Compound & Symmetry & Functional & Result \\
\hline
Sr & R-3m & r2SCAN & magnetic polarization J 0.016 T; Fermi-level spin polarization -34 % \\
Ti3NiRh2 & P4/mmm & r2SCAN & minimum Ti–Ni interatomic distance 2.59 Å; minimum Ti–Rh interatomic distance 2.68 Å \\
Ni2SnBi & Pmmn & r2SCAN & bulk elastic modulus 113 GPa \\
LuYN2 & R-3m & r2SCAN shifted to the HSE06 gap & ordinary-ray index of refraction at a wavelength of 589 nm 3.16; refractive index for 589 nm light polarised parallel to the c-axis 3.17 \\
InTaSe4 & C2/m & r2SCAN+rVV10 & solar absorptance α_s (opaque) 60 %; VLT (10 nm film) 36 %; hyperbolic bandwidth 0.00 eV; average interband ε₂ between 800 and 2500 nm 8.6 \\
La5GeTe4 & I4/m & r2SCAN+rVV10 & elastic stiffness C16 22.9 GPa \\
CsTlGeOS2 & C2/m & r2SCAN+rVV10 & average Bader volume per Cs atom 37.2 Å3; average Bader volume per Tl atom 31.6 Å3; average Bader volume per Ge atom 11.0 Å3; average Bader volume per O atom 17.2 Å3; average Bader volume per S atom 33.8 Å3 \\
C4H12Cl4N2Pt & Cmce & r2SCAN+rVV10 shifted to the HSE06 gap & long-wavelength refractive index 1.76; high-frequency relative permittivity 3.09; refractive index n (λ = 589 nm) 1.79; double refraction at long wavelengths 0.133; birefringence (λ = 589 nm) 0.149; Abbe coefficient 35 \\
KTa3O6(TeO3)2 & Pbcm & r2SCAN shifted to the HSE06 gap & optical absorption edge at 1 μm⁻¹ (direct transitions only) 4.87 eV; computed optical absorption onset relative to E_g 0.47 eV; optical absorption edge at 10 μm⁻¹ (direct transitions only) 5.25 eV; direct absorption coefficient at 589 nm 0.00 per μm; ideal solar conversion efficiency of a 0.5 micron thick PV cell without phonon-assisted absorption 0.0 % \\
Ba2MgZn4Al3 & P-4m2 & r2SCAN & barium 5p occupation number per atom 6.0; centre of gravity of the occupied Ba 5p states with respect to the Fermi energy -13.35 eV; zinc 3d occupation number per atom 10; centre of gravity of the occupied Zn 3d states with respect to the Fermi energy -7.29 eV; aluminum 3p occupation number per atom 3.3; centre of gravity of the occupied Al 3p states with respect to the Fermi energy -1.94 eV \\
LiAsTeO6 & P-31c & r2SCAN & formation enthalpy -1.37 eV per atom \\
La2CoSi & R3m & r2SCAN+rVV10 & minimum Co–Si interatomic distance 2.38 Å; minimum La–Co interatomic distance 2.96 Å; minimum La–Si interatomic distance 3.00 Å \\
ZnPaMo2O8 & I-4 & r2SCAN+U & zinc 3d occupation number per atom 10; band center ε_3d − E_VBM of occupied Zn states -5.81 eV; protactinium 6d occupation number per atom 1.5; band center ε_6d − E_VBM of occupied Pa states -5.41 eV; protactinium 5f occupation number per atom 1.5; band center ε_5f − E_VBM of occupied Pa states -3.63 eV \\
CsNiRuCl6 & P312 & r2SCAN+U+rVV10 shifted to the HSE06 gap & computed optical absorption onset relative to E_g 0.12 eV; optical absorption edge at 10 μm⁻¹ (direct transitions only) 3.78 eV; direct absorption coefficient at 589 nm 0.00 per μm; ideal solar conversion efficiency of a 0.5 micron thick PV cell without phonon-assisted absorption 9.6 % \\
Ca2ZnGa & P4/mmm & r2SCAN & hyperbolic bandwidth 0.00 eV; average interband ε₂ between 800 and 2500 nm 27 \\
Na2Cu(OH)4 & Pna21 & r2SCAN & electron effective mass for density of states calculations 9.6 m_0; effective density of states in the conduction band at 300 K 7.4e+20 cm^-3; separation between the lowest conduction band and the next one of the same spin 0.00 eV; separation between E_c↑ and E_c↓ 1.12 eV; hole effective mass m_h* 4.2 m_0; density of states effective mass of holes 2.9 m_0 \\